Simulation summary

[r2SCAN-D4/SMD//B3LYP-D4 with 12 explicit outer waters] formation of [Cu(C5H7O2)2]⁻ from [Cu(C5H7O2)(H2O)] and C5H7O2⁻ in aqueous solution with release of H2O, ligand, in any protonation state: acetylacetonate (remark: the same calculation in ωB97M-V/SMD missed its lab check; the method's mean absolute error on like measurements is 2.9 log units): log stability constant (log₁₀ K) at 25 °C = 5.1
[G0W0@ωB97X-D3(BJ)//ωB97X-D3(BJ)] gaseous AlCl2(OMe), name: dichloro(methoxo)aluminium (remark: not checked against measurements): binding energy of the occupied level numbered 8 from the HOMO, degenerate sets counted once = 16.9 eV, binding energy of the occupied level numbered 9 from the HOMO, degenerate sets counted once = 22.7 eV, binding energy of the occupied level numbered 10 from the HOMO, degenerate sets counted once = 25.3 eV, binding energy of the occupied level numbered 11 from the HOMO, degenerate sets counted once = 31.1 eV
[r2SCAN+rVV10] distorted form of the adsorbate-free c-TaN(100) surface, Ga atom (bonded to 3 C, and to N of the surface) of intact adsorbed GaMe3, coverage 0.65 per nm² (remark: the thin slab distorts; the surface is metastable, as it has a lower form): smallest bond length d(Ga–C) = 1.98 Å, longest Ga-C bond distance = 2.04 Å, adsorbate–surface Ga–N bond length = 2.03 Å, height along the surface normal, measured from the adsorbate-free slab's topmost heavy atom = 1.5 Å
[harmonic transition-state theory on optB88-vdW//rev-vdW-DF2] Al(CH3)3Cl(ads) → Al(CH3)2Cl(ads) + CH3(ads) on Ni2Al3(10-11) with Al termination (remark: the same calculation in rev-vdW-DF2 missed its lab check on barriers; no saddle, as the path falls straight to the products): log10 k_fwd (s⁻¹) at 200 °C = 8.7, log10 k_fwd (s⁻¹) at 300 °C = 9.1, log10 k_fwd (s⁻¹) at 400 °C = 9.3, log10(k_rev/s⁻¹) at 300 °C, per site at unit coverages = 2.0
[harmonic transition-state theory on RPBE//rev-vdW-DF2] reaction AlH(CH3)2* → AlH(CH3)* + CH3* on Al-terminated RuAl(100) precovered with 1.9 PF3 per nm², 1.07 nm² cell (remark: it may split as it lands): log10 k_fwd (s⁻¹) at 200 °C = 5.1, log10 k_fwd (s⁻¹) at 300 °C = 6.6, log10 k_fwd (s⁻¹) at 400 °C = 7.6
[RPBE//r2SCAN+rVV10] hydroxylated monoclinic HfO2(-111) surface bearing 2.3 terminal OH, 2.3 bridging OH and 2.3 H2O per nm², reaction O-H* + SiCl4 → O-SiCl3* + HCl (first ligand exchange), 1.31 nm² cell (remark: not checked against measurements): net energy change from isolated reactants to isolated products at the most favorable site examined = 0.04 eV
[HSE06 on r2SCAN geometries] ZnSe (F-43m) with Sb on 6.25% of the Se sites (1.4×10²¹ cm⁻³), periodic array of neutral dopants, at the undoped r2SCAN lattice, no spin-orbit coupling (remark: not checked against measurements; its carriers are neither clearly free nor bound; the valence band edge is ill-defined): theoretical mean energy of the minority-spin in-gap impurity band above the valence band maximum = 0.43 eV, theoretical low-energy edge of the spin-minority impurity band (IB) in the forbidden gap, measured from the VB top = 0.20 eV, theoretical top of the spin-down (minority) in-gap impurity band, referenced to the valence band top = 0.75 eV, occupied fraction of the minority-spin impurity band in the gap = 67 %, in-gap IB weight on Sb (minority spin, ↓) = 42 %, combined contribution of the sites adjacent to the Sb dopant to the spin-minority defect band in the gap = 18 %
[ωB97X-D3(BJ)] ligand redistribution NbI5(g) + BCl3(g) → NbClI4(g) + BCl2I(g): length of the newly formed Nb–Cl bond in the first product = 2.30 Å, Mayer bond index for the Nb-Cl bond formed in the first product = 1.17, Hirshfeld partial charge on the Nb atom of the first product = 0.51 e, B-I bond length in the second product (bond formed by the reaction) = 2.11 Å, MBO of the newly formed B–I bond in product 2 = 1.32, partial atomic charge of boron in the second product (Hirshfeld method) = 0.11 e
[r²SCAN] amorphous In-Ga-Zn-O (In:Ga:Zn = 1:3:6), 7 In atoms, defect-free, quenched sample 7 (remark: not checked against measurements; a learned potential made the glass): atom-to-atom spread (1σ) of the initial-state In 1s shift = 0.25 eV, initial-state min(E_B) − ⟨E_B⟩ for In 1s = -0.39 eV, highest initial-state In 1s core-level shift (CLS) with respect to the atoms' mean binding energy = 0.32 eV
[r2SCAN+rVV10] 6-cation-layer rutile (P42/mnm) GeO2(101) slab in vacuum, 2×1 cell, with 1 × (O replaced by 2 Cl) on each face per 46 Å² cell (remark: not checked against measurements): mean bond length of Cl bound to 1 cation (at the face with the higher vacuum level) = 2.14 Å, mean Bader charge of Cl bound to 1 cation (at the face with the higher vacuum level) = -0.48 e, average bond length of 2-fold coordinated O at the surface with the higher vacuum level = 1.80 Å, Bader charge averaged over O atoms bound to 2 cations on the face of higher vacuum level = -1.21 e, average bond length of 3-fold coordinated O at the surface with the higher vacuum level = 1.90 Å, Bader charge averaged over O atoms bound to 3 cations on the face of higher vacuum level = -1.28 e
[HSE06 on r2SCAN geometries] amorphous In-Ga mixed oxide with a molar In-to-Ga ratio of 2:1, O atom (bonded to 2 In and 1 Ga; 3.16 Å from the defect) at an O vacancy holding two H (charge +2; as one H on metal and a hydroxyl; the missing O was bonded to 2 In and 2 Ga; nearest metals Ga at 1.9 Å, In at 2.2 Å, In at 2.3 Å, Ga at 3.3 Å and Ga at 3.5 Å) (remark: such values missed their lab check; a learned potential made the glass): ¹⁷O quadrupole coupling constant (C_Q) = 3.46 MHz
[LAK ΔSCF on r2SCAN geometries] amorphous In-Ga-Zn-O (In:Ga:Zn = 5:1:3), Zn atom (neighbours O at 1.98, 2.00, 2.06 and 2.35 Å; H at 1.68 Å; nearest metal Zn at 2.65 Å; 1.68 Å from the defect) at interstitial H (charge -1; as H on metal; nearest metals Zn at 1.7 Å, In at 1.9 Å, Zn at 2.6 Å, In at 3.2 Å and In at 3.3 Å) (remark: not checked against measurements; a learned potential made the glass; usually not the lowest form at this charge; includes a lasting rearrangement of the glass; without the cell's charged background, about 0.2 eV higher per unit of positive charge): Zn 2p core-level shift (CLS) from the mean Zn binding energy in the pristine film = 0.16 eV
[r2SCAN-D4/SMD//B3LYP-D4] Si-O bond cleavage in Si(OH)F2-OH by HF in aqueous solution, 3 further explicit waters, etchant at 1 mol/L, associative path (remark: this method missed its lab check; the vibrations don't confirm a saddle): TS3 free energy vs. free reactants (Si-O bond rupture, 25 °C) = 18.4 kJ mol⁻¹
[DD-PBE0 on r2SCAN geometries] excess La atom in non-crystalline Zn2SiO4, Fermi level at mid-gap (remark: not checked against measurements; a learned potential made the glass): lowest-energy charge state = 3 e
[DD-PBE0 + transition-state theory with r2SCAN prefactors] hydrogen interstitial (H_i) in amorphous In2O3, 180-atom sample no. 5 (remark: a learned potential made the glass; the activation energy is too high, to judge by measurements): log10 D_0 (cm²/s), q = +1, 100–400 °C = -1.2
[HSE06] C on Si's site near the interface of nitrided SiO2 on the polar faces of 4H-SiC, 0.9 Å into the amorphous SiO2 from interface 2, the C face, (000-1), of 4H-SiC against nitrided SiO2, at a site bonded to 1 C + 3 O (remark: one site in one model; its depth differs with its charge): total spin magnetization in charge state +1 = 1 Bohr magnetons, length of the shortest bond formed by the C atom, with O, charge state +1 = 1.267 Å, IAO atomic charge of C for the defect in charge state +1 = 0.81 e, maximum on-site spin moment from Hirshfeld partitioning, on C, charge state +1 = 0.63 Bohr magnetons
[PBEsol on HSE06 geometries] wurtzite GaN (P63mc), Cd on Ga's site next to interstitial F, charge -1, spin 1/2, about C1 symmetry, nucleus: Ga with 4 N at 1.93 to 1.95 Å, 4.54 Å from the atom with the most spin: ⁶⁹Ga quadrupolar coupling constant C_Q = -4.69 MHz, atomic spin population (Voronoi partitioning) = 0.008 electrons
[r2SCAN on HSE06 geometries] AlN, Ca_{Al}-Ca_{Al} complex, charge 0, spin 1, about C1 symmetry, nucleus: Al with 4 N at 1.85 to 1.95 Å, 4.93 Å from the atom with the most spin: e²qQ/h of ²⁷Al = 9.11 MHz, atomic spin population (Voronoi partitioning) = -0.002 electrons
[HSE06 on r2SCAN geometries] amorphous In-Ga-Zn-O (In:Ga:Zn = 2:1:2), Zn atom (bonded to 4 O; 2.69 Å from the defect) at an O vacancy holding one H (charge +1; as H on metal; the missing O was bonded to 1 Ga and 3 Zn; nearest metals Zn at 2.0 Å, Zn at 2.2 Å, Ga at 2.3 Å, Zn at 2.7 Å and Zn at 3.3 Å) (remark: such values missed their lab check; a learned potential made the glass): ⁶⁷Zn quadrupole coupling constant (C_Q) = -30.9 MHz
[r2SCAN ΔSCF on r2SCAN+rVV10 geometries] fluorinated wurtzite ZnO(10-10), with 11.9 F per nm², W atom (in F6W; bonded to 6 F, and to O of the surface) of reacted WF6 (split into F5W (on O and Zn) and F (on Zn)), coverage 0.75 per nm² (remark: not checked against measurements; the surface is metastable, as it has a lower form; other products may be lower; less sure for a transition metal in a compound): W 4f7/2 CLS in the initial-state approximation, relative to W bonded to 6 F in an isolated WF6 molecule = -0.14 eV
[PBE0-D3(BJ)//ωB97X-D3(BJ)] the gas-phase ligand exchange SnH3(CH3) + SiH4 → SnH4 + SiH3CH3 (remark: not checked against measurements): reaction enthalpy ΔH_r (298 K) = -20.0 kJ mol⁻¹
[rev-vdW-DF2] the reaction NH3* + I* → NH2* + HI* on Mo/Si-terminated tetragonal MoSi2(110): nitrogen-hydrogen distance in the activated complex (bond being broken) = 1.68 Å, length of the forming H-I bond in the transition state = 1.75 Å, abs(ν_imag) at the TS, rigid slab = 533 1/cm, Bader charge on the adsorbate in the transition state (net) = -0.62 e, ZPE correction to the forward barrier = -0.19 eV
[CCSD(T) with measured sublimation enthalpies and rev-vdW-DF2's formation energy of the solid] the reaction Ti(CH3)Cl3(g) + 2/3 Si3H8(g) → TiSi2(s) + 2/3 H2(g) + CH4(g) + 3 HCl(g): reaction enthalpy ΔH at T = 298 K = 0.15 eV
[rev-vdW-DF2] Al(C2H5)3 adsorbed on Al/Rh-terminated RhAl(110) precovered with 9.9 F per nm², 1.01 nm² cell (remark: the surface itself rearranges; the layer rearranges into a lower form than its reference; it may split as it lands; the layer has a lower arrangement that the search missed; the search may have missed a lower arrangement of the layer; may include a further rebuilding of the surface): net Bader charge of the adsorbate = 0.80 e, work function change upon adsorption, ΔΦ = -1.01 eV, harmonic ν_max of the adsorbate = 3071 1/cm